First-principles data

When a neutral Ag vacancy (V_Ag) in rubidium silver gold hydride (Rb₂AgAuH₆) (I4/mmm, no. 139) (relative to the pure elements, supercell of 40 atoms) is calculated with HSE06 (remark: doubtful: it includes the strain energy of another functional's geometry), the ΔEf is 1.7 eV.
When the neutral O interstitial (Oᵢ) in Mg₁₄SiSb (P6̄m2, no. 187) (relative to the pure elements, supercell of 32 atoms) is calculated with SevenNet-0 (machine-learned potential), the ΔEf is -4.4 eV.
When a neutral Te-on-Cd antisite defect (Te_Cd) (next to 2 Se and 2 Te) in Cd₂Hg₂SeTe₃ (Amm2, no. 38) (relative to the pure elements, supercell of 32 atoms) is calculated with HSE06 (remark: doubtful: it includes the strain energy of another functional's geometry), the ΔEf is 2.9 eV.
When the neutral Se self-interstitial (Seᵢ) in ZnIn₃AsSe₄ (P1, no. 1) (relative to the pure elements, supercell of 36 atoms) is calculated with r2SCAN, the ΔEf is 1.6 eV.
We ran MACE-MPA-0 (machine-learned potential) on a neutral Cu-on-Sb antisite defect (Cu_Sb) (8-fold site) in dysprosium copper antimonide (DyCuSb₂) (P4/nmm, no. 129) (relative to the pure elements, supercell of 32 atoms) and found that its ΔEf is 0.7 eV.
When a neutral vanadium-on-Se antisite defect (7-fold site) in V₄SbSe₈ (I4̄m2, no. 119) (relative to the pure elements, supercell of 26 atoms) is calculated with PBEsol (remark: doubtful: a label or description may not fit the structure that was computed), the ΔEf is 1.7 eV.
When a neutral Zr vacancy in ZrNi4P2 (P42/mnm) (28-atom cell, from the pure elements) is calculated with BEEF-vdW (remark: doubtful: it includes the strain energy of another functional's geometry), the ΔEf is 3.5 eV.
We ran rMS-RPBEl on a neutral Al vacancy (Vac_Al) in vanadium aluminum nitride (V₂AlN) (R3̄m, no. 166) (relative to the pure elements, supercell of 28 atoms) (remark: doubtful: it includes the strain energy of another functional's geometry) and found that its ΔEf is 2.4 eV.
When a neutral Bi vacancy (V_Bi) in BiSb₂Te₄ (R3̄m, no. 166) (relative to the pure elements, supercell of 28 atoms) is calculated with rVV10 (remark: doubtful), the ΔEf is -0.3 eV.
We ran PBEsol on a neutral P vacancy (V_P) in magnesium iron phosphide (Mg₂Fe₃P) (R3̄m, no. 166) (relative to the pure elements, supercell of 24 atoms) (remark: not the ground state) and found that its ΔEf is 4.3 eV.
We ran AM05 on the neutral C interstitial (Cᵢ) in vanadium tungsten nitride (VW₃N₄) (Pmm2, no. 25) (relative to the pure elements, supercell of 32 atoms) (remark: doubtful: it includes the strain energy of another functional's geometry) and found that its ΔEf is 3.6 eV.
We ran PBEsol on a neutral Ti vacancy (Vac_Ti) (site 1 of 2) in Ti₃VMn₄ intermetallic (P4/mmm, no. 123) (relative to the pure elements, supercell of 32 atoms) (remark: doubtful: the cells may be in different spin or electronic states, so their differences needn't come from the stated change) and found that its ΔEf is 4.7 eV.
We ran PBEsol on a neutral Au vacancy (V_Au) (next to 2 O) in gold oxide (AuO) (C2/c, no. 15) (32-atom supercell, O-rich conditions) and found that its ΔEf is 0.3 eV.
When a neutral Cd vacancy (V_Cd) in cubic cadmium peroxide (24-atom supercell, Cd-rich conditions) is calculated with AM05 (remark: doubtful: it includes the strain energy of another functional's geometry), the ΔEf is 2.8 eV.
When a neutral As vacancy in B2PAs (Cm) (under +1.2% of biaxial strain in the (10-10) plane ({211} on the underlying cubic axes), 36-atom cell, from the pure elements) is calculated with r2SCAN (remark: doubtful: it includes the strain energy of another functional's geometry), the ΔEf is 5.3 eV.
When a neutral Se vacancy (V_Se) in Sr₄GeSeI₂ (P2/m, no. 10) (relative to the pure elements, supercell of 32 atoms) is calculated with AM05 (remark: doubtful: it includes the strain energy of another functional's geometry), the ΔEf is 4.9 eV.
We ran PBEsol on the neutral H interstitial (Hᵢ) in yttrium indium selenide (Y₄InSe₃) (I4/mmm, no. 139) (relative to the pure elements, supercell of 32 atoms) and found that its ΔEf is 0.1 eV.
We ran MACE-MPA-0 (machine-learned potential) on the neutral H interstitial (Hᵢ) in Ca₃Pd₂Ag₇ intermetallic (C2/m, no. 12) (relative to the pure elements, supercell of 36 atoms) (remark: doubtful) and found that its ΔEf is -0.2 eV.
When a neutral Zn vacancy (V_Zn) in Ni₃Zn intermetallic (I4/mmm, no. 139) (32-atom supercell, Ni-rich conditions) is calculated with r2SCAN, the ΔEf is 1.9 eV.
We ran PET-OMat-S (machine-learned potential) on a neutral Mo vacancy (V_Mo) (next to 2 Mo, 2 Nb and 4 Ti) in Ti₂NbMo₅ intermetallic (I4/mmm, no. 139) (relative to the pure elements, supercell of 32 atoms) and found that its ΔEf is 2.6 eV.
When a neutral Pt-on-Ge antisite defect (Pt_Ge) (site 1 of 2) in platinum digermanide (P1̄, no. 2) (36-atom supercell, Ge-rich conditions) is calculated with MACE-MPA-0 (machine-learned potential), the ΔEf is 2.2 eV.
We ran HSE06 on a neutral Co-on-Ir antisite defect (Co_Ir) in ZrIrCo₄ intermetallic (F4̄3m, no. 216) (relative to the pure elements, supercell of 24 atoms) (remark: doubtful: it includes the strain energy of another functional's geometry) and found that its ΔEf is 0.0 eV.
We ran r2SCAN+SOC on a neutral Zn-on-Pt antisite defect (Zn_Pt) in SrMgPt₂Zn intermetallic (I4̄m2, no. 119) (relative to the pure elements, supercell of 25 atoms) (remark: doubtful: it includes the strain energy of another functional's geometry) and found that its ΔEf is 1.4 eV.
We ran r2SCAN+D3(BJ) on a neutral S vacancy (site 3 of 3) in W3MoS3Se5 (P3m1) (36-atom cell, from the pure elements) and found that its ΔEf is 3.8 eV.
We ran rVV10 on a neutral Se vacancy (V_Se) in Pb₄S₃Se (P2/m, no. 10) (relative to the pure elements, supercell of 32 atoms) and found that its ΔEf is 2.1 eV.
We ran PET-MAD-S 1.6 (machine-learned potential) on a neutral Al-on-Ga antisite (site 1 of 3) in InGa3AlSb5 (P1) (30-atom cell, from the pure elements) and found that its ΔEf is -0.1 eV.
When a neutral Zr vacancy in Hf2ZrAl (P4/mmm) (32-atom cell, from the pure elements) is calculated with r2SCAN+SOC (remark: doubtful: it includes the strain energy of another functional's geometry), the ΔEf is 2.4 eV.
When a neutral Te vacancy (V_Te) in gold indium telluride (AuInTe₂) (Pbcn, no. 60) (relative to the pure elements, supercell of 32 atoms) is calculated with r2SCAN+D3(BJ), the ΔEf is 1.6 eV.
When a neutral La-on-Pd antisite defect (La_Pd) in LaPdAuSn₂ intermetallic (P1̄, no. 2) (relative to the pure elements, supercell of 30 atoms) is calculated with HSE06 (remark: doubtful: it includes the strain energy of another functional's geometry), the ΔEf is 3.2 eV.
When a neutral Ti vacancy (V_Ti) (6-fold site) in titanium telluride (Ti₂Te₃) (R3̄, no. 148) (30-atom supercell, Te-rich conditions) is calculated with r2SCAN, the ΔEf is -0.5 eV.
We ran PBEsol on a neutral Ir vacancy (site 1 of 2) in CrIr3 (Pmmn) (32-atom cell, Cr-rich) and found that its ΔEf is 2.1 eV.
We ran MACE-MPA-0 (machine-learned potential) on a neutral Ni-on-Ga antisite defect (Ni_Ga) in Sc₄NiCu₂Ga intermetallic (R3̄m, no. 166) (relative to the pure elements, supercell of 32 atoms) and found that its ΔEf is 0.4 eV.